First-principles data

Formula & Space group & Functional & Direct-transition absorption onset at α = 1 × 10⁴ cm⁻¹ [eV] & Computed excess of the optical onset over the energy gap [eV] & Direct-transition absorption onset at α = 10 × 10⁴ cm⁻¹ [eV] & Direct contribution to the absorption coefficient at 589 nm [per μm] & Ideal solar cell efficiency η (thickness L = 0.5 μm, direct absorption) [%] \\
\hline
Rb3Tl2I5 & C2/m & r2SCAN+rVV10 shifted to the HSE06 gap & 3.83 & 0.02 & 4.30 & 0.00 & 0.2 \\
NaClO$_{4}$·2H$_{2}$O & P$\bar{1}$, triclinic & r2SCAN+rVV10 shifted to the HSE06 gap & 8.16 & 0.58 & 9.47 & 0.00 & 0.0 \\
FrUSbO$_{6}$ & Imma, orthorhombic & r2SCAN shifted to the HSE06 gap & 4.06 & 0.76 & 4.26 & 0.00 & 0.1 \\
Na$_{2}$Si$_{2}$O$_{5}$ (sodium disilicate) & P2$_{1}$/c, monoclinic & r2SCAN shifted to the HSE06 gap & 6.57 & 0.19 & 8.13 & 0.00 & 0.0 \\
CsK$_{2}$Mn$_{3}$(P$_{2}$O$_{7}$)$_{2}$Cl & P2/c, monoclinic & r2SCAN+U shifted to the HSE06 gap & 6.18 & 1.06 & 7.08 & 0.00 & 0.0 \\
KNaFeBr$_{4}$ & P2$_{1}$, monoclinic & r2SCAN+U+rVV10 shifted to the HSE06 gap & 3.80 & 0.18 & 4.87 & 0.00 & 0.4 \\
RbPbNpCl6 & P-31c & r2SCAN+rVV10 shifted to the HSE06 gap & 4.83 & 1.04 & 5.21 & 0.00 & 0.0 \\
Ba3CaPa2O9 & P-3m1 & r2SCAN shifted to the HSE06 gap & 5.83 & 0.60 & 6.24 & 0.00 & 0.0 \\
C15H10O3 & Cc & r2SCAN+rVV10 shifted to the HSE06 gap & 2.97 & 0.00 & 3.00 & 0.00 & 4.6 \\
CsH$_{2}$AsO$_{3}$S & Cm, monoclinic & r2SCAN shifted to the HSE06 gap & 4.98 & 0.09 & 6.60 & 0.00 & 0.0 \\
AgScW2O8 & P1 & r2SCAN shifted to the HSE06 gap & 3.62 & 0.23 & 4.08 & 0.00 & 0.7 \\
C$_{8}$H$_{14}$CoO$_{12}$ & P$\bar{1}$, triclinic & r2SCAN+U+rVV10 shifted to the HSE06 gap & 3.19 & 0.05 & 4.61 & 0.00 & 2.3 \\